{"formula": "amorphous In-Ga-Zn oxide (In:Ga:Zn = 1:4:1)", "case": "O atom (bonded to 3 Ga and 1 Zn; to 3 Ga without the defect; 2.62 Å from the defect) at interstitial H (charge -1; as H on metal; nearest metals Ga at 1.6 Å, Zn at 2.7 Å, Ga at 3.1 Å, Ga at 3.2 Å and Zn at 3.3 Å)", "xc": "DFT-r2SCAN", "remark": "not checked against measurements; a learned potential made the glass; usually not the lowest form at this charge; without the cell's charged background, about 0.2 eV higher per unit of positive charge; with the core hole its sign may differ", "O 1s BE shift (initial state only) vs. mean O BE of the defect-free film [eV]": -0.48, "O 1s binding energy shift without final-state effects, relative to the same atom in the absence of the defect [eV]": -0.61}
{"formula": "an N vacancy with added O near the interface of Si3N4 on Si(001)", "case": "2.1 Å into the amorphous Si3N4 from interface 1", "xc": "TASK", "remark": "one site in one model; shallow levels aren't counted; includes a wider rearrangement of the stack; the defect moves or rebonds away from this site", "ground-state charge state in the p-type limit (E_F at the Si VBM) [e]": 1, "thermodynamically stable charge state for E_F at the Si CBM [e]": -1}
{"formula": "Sc,V:HfO2, orthorhombic Pbcn, 9.38% Sc + 9.38% V on cation sites", "case": "σ = 0, single SQS configuration, Hf26Sc3V3O64", "xc": "r2SCAN+rVV10", "average Bader charge per Sc atom [e]": 2.14, "average Bader charge per Hf atom [e]": 2.73, "average Bader charge per V atom [e]": 2.39, "average Bader charge per O atom [e]": -1.32}
{"formula": "reaction Mo(C6H6)2* → Mo(cyclo[CCHCHCHCHCH])(C6H6)* + H* on Si-terminated tetragonal MoSi2(112) precovered with 3.6 N(CH3)2 per nm²", "case": "surface cell area 1.65 nm²", "xc": "RPBE//rev-vdW-DF2", "remark": "the surface itself rearranges", "transition-state energy relative to the gas-phase reactant [eV]": 3.56}
{"formula": "amorphous In-Ga-Zn-O (In:Ga:Zn = 2:1:3)", "case": "O atom (neighbours In at 2.07 Å (which has 5 O), In at 2.16 Å (5 O), In at 2.21 Å (6 O), Zn at 2.37 Å (6 O)), melt-quench model no. 2, without defects, 1 eV smearing, energy calibration from the experimental ZnO peak position", "xc": "r2SCAN with a full core hole", "remark": "such values missed their lab check; a learned potential made the glass", "O K-edge absorption threshold (taken at a cross-section of 0.25 Mb) [eV]": 531.19, "centroid energy of the O K-edge absorption spectrum between 528 and 548 eV [eV]": 538.04, "position of the 1st of 4 absorption peaks at the O K edge [eV]": 533.9, "E_peak (O K-edge XAS, 2nd of 4 peaks) [eV]": 536.9, "energy of the 3rd of 4 absorption maxima at the oxygen K edge [eV]": 539.5, "O K-edge XAS peak position (4th of 4 peaks) [eV]": 544.8}
{"formula": "HfSiO4", "sg": "I41/amd", "case": "interstitial Ni", "xc": "DFT-HSE06", "remark": "a lower state may be missing; less sure for a partly filled d or f shell; the carriers may be the host's own; a charge may not be stable; the host's gap may be too narrow; this method missed its lab check", "trap level E_t − E_v (2−/4−) [eV]": 6.85, "trap depth E_c − E_t (2−/4−) [eV]": 0.40}
{"formula": "near-interface O vacancy in Al2O3/GaN(0001)", "case": "amorphous Al2O3 on GaN(0001) (Ga face), interface no. 1, 2.7 Å from the interface into the Al2O3", "xc": "HISS", "remark": "one site in one model; includes a wider rearrangement of the stack; a nearby site is lower; a lower state of another sort isn't counted; a lower structure may be missing; the same calculation in HSE06 missed its lab check", "ε(+2/0) − E_VBM, GaN [eV]": 4.04}
{"formula": "ZnSe", "case": "Li_Zn–N_Se center, charge -1, C3v symmetry, local vibrational mode: the highest of 3, 2-fold degenerate", "xc": "DFT-r2SCAN", "remark": "the cell may be too small", "isotopic shift in harmonic frequency on replacing the defect's ¹⁴N with ¹⁵N [cm-1]": -16.2}